DFT results

compound	symmetry	case	functional	remark	result
Co2Ni4In2BC	I4/mmm	-	SevenNet-l3i5 (machine-learned potential)	-	minimum optical phonon frequency ω_min at the Γ point (imaginary modes negative) -51.36 1/cm
SrZnGeS4	I-4	-	mBEEF	-	volume per atom 24.6 Å^3/atom
Pb3Ge2SeTe4	R3m	-	r²SCAN	doubtful: it includes the strain energy of another functional's geometry	E_form -0.31 eV atom⁻¹
RbK2P	Fm-3m	-	GGA-PBEsol	-	bulk modulus K 17 GPa
LaPtGe3	I4mm	uniaxial strain ε = +3% along [001]	MACE-MPA-0 (machine-learned potential)	-	minimum optical phonon frequency ω_min at the Γ point (imaginary modes negative) 69.03 1/cm
Ba4SrTe5	I4/mmm	-	r²SCAN	-	volume per atom 42.9 Å^3/atom
Hf2VAu	P4/mmm	-	PET-OMat-S (machine-learned potential)	-	bulk modulus K 126 GPa
RbCdInF6	P312	-	r²SCAN	-	E_form -2.75 eV atom⁻¹